DFT results

Q: What does LAK on r2SCAN geometries give for an O atom (bonded to 1 Ga and 2 Zn; 2.67 Å from the defect) at an O vacancy holding one H (charge -1; as H on metal; the missing O was bonded to 1 Ga and 2 Zn; nearest metals Zn at 1.4 Å, Ga at 1.6 Å, Zn at 2.3 Å, Zn at 3.2 Å and Zn at 3.3 Å) in amorphous oxide of Ga and Zn in the atomic ratio 1:2 (remark: such values missed their lab check; a learned potential made the glass; metals trap two of the electrons, and in HSE06 such forms are almost never as stable as charge +1)?
A: The ¹⁷O quadrupolar coupling constant C_Q is 4.39 MHz.

Q: What does LAK on r2SCAN geometries give for an O atom (bonded to 3 Ga at 1.82 to 1.95 Å) in amorphous oxide of Ga and Zn in the atomic ratio 5:1 (defect-free, quenched sample 7) (remark: such values missed their lab check; a learned potential made the glass)?
A: The ¹⁷O quadrupolar coupling constant C_Q is 4.27 MHz.

Q: What does r²SCAN give for an O atom (bonded to 4 In; 3.18 Å from the defect) at an O vacancy with one H 2.6 Å away (charge -1; as H on metal; the missing O was bonded to 2 In and 1 Ga; the metals nearest to the vacant site are In at 1.4 Å, In at 1.9 Å, Ga at 2.2 Å, In at 3.4 Å and In at 3.4 Å) in amorphous oxide of In and Ga in the atomic ratio 2:1 (remark: such values missed their lab check; a learned potential made the glass; metals trap two of the electrons, and in HSE06 such forms are almost never as stable as charge +1)?
A: The ¹⁷O quadrupolar coupling constant C_Q is 1.84 MHz and the asymmetry parameter η of the electric field gradient tensor is 0.53.

Task: estimate the r²SCAN result for an O atom (bonded to 2 In and 1 Ga; 3.08 Å from the defect) at an O vacancy (charge +2; the missing O was bonded to 1 In and 3 Zn; nearest metals Zn at 1.8 Å, Zn at 2.0 Å, Zn at 2.2 Å, In at 2.4 Å and Ga at 3.5 Å) in amorphous InGaZnO_x (In/Ga/Zn molar ratio 1/1/4) (remark: such values missed their lab check; a learned potential made the glass).
Answer: ¹⁷O quadrupolar coupling constant C_Q 4.21 MHz and asymmetry parameter η of the electric field gradient tensor 0.84